Computed values

HSE06 hybrid DFT gives a hafnium self-interstitial (Hfᵢ) in monoclinic HfO₂ (μ_tot(q = +1) = 1 μB, μ_tot(q = 0) = 0 μB, q = 0 in a metastable atomic configuration) (remark: the host also self-traps holes; such energies were too low in their lab check) an Eem for hole capture at q = 0 (vertical, if radiative) of 4.12 eV and a vertical excitation energy from the VBM to the defect level, initial charge state +1 of 5.52 eV.
HSE06 hybrid DFT predicts that tungsten in an interstitial position (Wᵢ) in wurtzite GaN (μ_tot(q = +4) = 0 μB, μ_tot(q = +3) = 1 μB, q = +3 in a metastable atomic configuration) (remark: such energies were too low in their lab check) has an Eem^vert (e⁻ capture, initial q = +4) of 0.90 eV, a vertical photoionization energy for electron emission from charge state +3 of 2.73 eV, an Eem for hole capture at q = +3 (vertical, if radiative) of 0.48 eV and a vertical excitation energy from the VBM to the defect level, initial charge state +4 of 2.31 eV.
r2SCAN meta-GGA predicts that magnesium in an interstitial position (Mgᵢ) in diamond cubic Si (space group No. 227) (spin state with total moment 0 μB for defect charge +2 and 1 μB for defect charge +1) (remark: depends on the cell's size; such energies were too low in their lab check) has an Eem^vert (e⁻ capture, initial q = +2) of 0.21 eV, a vertical photoionization energy for electron emission from charge state +1 of 0.22 eV, an Eem for hole capture at q = +1 (vertical, if radiative) of 0.55 eV and a vertical excitation energy from the VBM to the defect level, initial charge state +2 of 0.56 eV.
r2SCAN meta-GGA predicts that Ag on Si's site in beta-Si3N4 (space group P63/m) (net spin 3 μB at charge 0 and 2 μB at charge -1) (remark: such energies were too low in their lab check) has an Eem^vert (e⁻ capture, initial q = 0) of 3.85 eV and a vertical excitation energy from the VBM to the defect level, initial charge state 0 of 1.14 eV.
HSE06 hybrid DFT gives interstitial C in 4H-SiC (space group P63mc) (net spin 1 μB at charge +1 and 2 μB at charge 0) (remark: the spin is unsure; such energies were too low in their lab check) an Eem^vert (e⁻ capture, initial q = +1) of 1.09 eV, a vertical photoionization energy for electron emission from charge state 0 of 2.04 eV, an Eem for hole capture at q = 0 (vertical, if radiative) of 1.10 eV and a vertical excitation energy from the VBM to the defect level, initial charge state +1 of 2.05 eV.
HISS gives carbon in an interstitial position (Cᵢ) in zinc blende Si₀.₅Ge₀.₅ (space group No. 216) (ordered-alloy cell, N↑ − N↓ equivalent to 0 μB with defect charge 0 and 1 μB with defect charge -1) (remark: such values missed their lab check) an Eem^vert (e⁻ capture, initial q = 0) of 0.23 eV, a vertical photoionization energy for electron emission from charge state -1 of 0.45 eV, an Eem for hole capture at q = -1 (vertical, if radiative) of 0.91 eV and a vertical excitation energy from the VBM to the defect level, initial charge state 0 of 1.12 eV.
HSE06 hybrid DFT gives O on P's site in zinc-blende InP (space group F-43m) (net spin 0 μB at charge +1 and 1 μB at charge 0) (remark: such energies were too low in their lab check) an Eem^vert (e⁻ capture, initial q = +1) of 0.09 eV, a vertical photoionization energy for electron emission from charge state 0 of 0.33 eV, an Eem for hole capture at q = 0 (vertical, if radiative) of 1.02 eV and a vertical excitation energy from the VBM to the defect level, initial charge state +1 of 1.26 eV.
r2SCAN meta-GGA predicts that Co on Ge's site in diamond-cubic Ge (space group Fd-3m) (net spin 1 μB at charge 0 and 2 μB at charge -1) (remark: may be a broken-symmetry spin state; depends on the cell's size; such energies were too low in their lab check) has an Eem^vert (e⁻ capture, initial q = 0) of 0.26 eV, a vertical photoionization energy for electron emission from charge state -1 of 0.31 eV, an Eem for hole capture at q = -1 (vertical, if radiative) of 0.13 eV and a vertical excitation energy from the VBM to the defect level, initial charge state 0 of 0.19 eV.
DD-r²SCAN gives mercury replacing zirconium (Hg_Zr) in monoclinic ZrO₂ (space group No. 14) (spin state with total moment 1 μB for defect charge -1 and 0 μB for defect charge -2) (remark: one charge is never the lowest (negative U); such values missed their lab check) an Eem^vert (e⁻ capture, initial q = -1) of 3.34 eV and a vertical photoionization energy for electron emission from charge state -2 of 5.17 eV.
HSE06 hybrid DFT gives nitrogen replacing oxygen (N_O) in InGaZnO₄ (indium gallium zinc oxide) (space group No. 10) (ordered cations, at the O site with nearest neighbours 2 Ga + 2 Zn (d_avg = 1.99 Å), spin moment 2 μB in the +3 charge state and 1 μB in the +2 charge state) (remark: one charge is never the lowest (negative U); the spin is unsure; an unsure charge correction; such energies were too low in their lab check) an Eem^vert (e⁻ capture, initial q = +3) of 0.37 eV and a vertical excitation energy from the VBM to the defect level, initial charge state +3 of 2.65 eV.
HISS gives manganese replacing gallium (Mn_Ga) in β-Ga₂O₃ (space group No. 12) (gallium site having 6 oxygen neighbours, mean distance 2.00 Å, excess of spin-up over spin-down worth 4 μB at charge 0 and 5 μB at charge -1) (remark: the host also self-traps holes; such values missed their lab check) an Eem for hole capture at q = -1 (vertical, if radiative) of 2.22 eV and a vertical excitation energy from the VBM to the defect level, initial charge state 0 of 5.38 eV.
HSE06 hybrid DFT gives an oxygen self-interstitial (Oᵢ) in alpha-Al₂O₃ (spin state with total moment 2 μB for defect charge +2 and 1 μB for defect charge +1) (remark: the same atoms are lower as another defect; the spin is unsure; such energies were too low in their lab check) an Eem^vert (e⁻ capture, initial q = +2) of 6.42 eV and a vertical excitation energy from the VBM to the defect level, initial charge state +2 of 1.70 eV.
HISS predicts that manganese replacing hafnium (Mn_Hf) in ordered Hf₀.₅Zr₀.₅O₂ (space group No. 7) (spin state with total moment 3 μB for defect charge 0 and 4 μB for defect charge -1) (remark: the host also self-traps holes; such values missed their lab check) has an Eem for hole capture at q = -1 (vertical, if radiative) of 0.60 eV and a vertical excitation energy from the VBM to the defect level, initial charge state 0 of 3.71 eV.
HISS gives Ru on C's site in C (space group Fd-3m) (net spin 1 μB at charge +1 and 0 μB at charge 0) (remark: such values missed their lab check) an Eem^vert (e⁻ capture, initial q = +1) of 5.54 eV, a vertical photoionization energy for electron emission from charge state 0 of 5.65 eV, an Eem for hole capture at q = 0 (vertical, if radiative) of 0.37 eV and a vertical excitation energy from the VBM to the defect level, initial charge state +1 of 0.47 eV.
HSE06 hybrid DFT predicts that Al on Si's site in α-quartz SiO2 (space group P3221) (net spin 2 μB at charge +1 and 1 μB at charge 0) (remark: such energies were too low in their lab check) has an Eem^vert (e⁻ capture, initial q = +1) of 6.53 eV and a vertical excitation energy from the VBM to the defect level, initial charge state +1 of 1.29 eV.
HISS gives zirconium replacing aluminum (Zr_Al) in wurtzite AlN (space group No. 186) (spin state with total moment 1 μB for defect charge 0 and 2 μB for defect charge -1) (remark: such values missed their lab check) an Eem^vert (e⁻ capture, initial q = 0) of 0.06 eV, a vertical photoionization energy for electron emission from charge state -1 of 1.58 eV, an Eem for hole capture at q = -1 (vertical, if radiative) of 5.03 eV and a vertical excitation energy from the VBM to the defect level, initial charge state 0 of 6.56 eV.
r2SCAN meta-GGA gives a vacancy of O in cubic Y2O3 (space group Ia-3) (net spin 0 μB at charge +2 and 1 μB at charge +1) (remark: such energies were too low in their lab check) an Eem^vert (e⁻ capture, initial q = +2) of 1.43 eV and a vertical photoionization energy for electron emission from charge state +1 of 3.37 eV.
DD-r²SCAN gives a missing silicon atom (V_Si) in zircon-type HfSiO₄ (μ_tot(q = -1) = 1 μB, μ_tot(q = -2) = 2 μB, q = -1 in a metastable atomic configuration) (remark: may be a broken-symmetry spin state; one charge is never the lowest (negative U); the spin is unsure; such values missed their lab check) an Eem^vert (e⁻ capture, initial q = -1) of 3.85 eV, a vertical photoionization energy for electron emission from charge state -2 of 7.04 eV, an Eem for hole capture at q = -2 (vertical, if radiative) of 1.55 eV and a vertical excitation energy from the VBM to the defect level, initial charge state -1 of 4.73 eV.
HISS gives silver replacing titanium (Ag_Ti) in rutile TiO₂ (space group No. 136) (spin state with total moment 1 μB for defect charge -2 and 0 μB for defect charge -3) (remark: depends on the cell's size; such values missed their lab check) an Eem^vert (e⁻ capture, initial q = -2) of 0.79 eV and a vertical photoionization energy for electron emission from charge state -3 of 2.67 eV.